DFT results

At the HSE06 level, a neutral arsenic-on-nickel antisite in rhombohedral Ni2SrAs2O8 (space group R-3) (periodic cell with 52 atoms) (remark: doubtful: the moment doesn't fit the electron count, so bands are partly filled on this k-mesh) shows a computed maximum bandgap in the neighbourhood of the Fermi energy of 4.218 eV, a computed highest occupied to lowest unoccupied eigenvalue gap of 0.000 eV, a net spin magnetic moment per cell of 13.25 μ_B and a maximum site-projected spin moment of 1.726 μ_B. At the HSE06 level, a neutral phosphorus-on-silicon antisite in a sheet of SiP (periodic cell with 64 atoms) shows a computed maximum bandgap in the neighbourhood of the Fermi energy of 1.968 eV and a computed highest occupied to lowest unoccupied eigenvalue gap of 0.000 eV.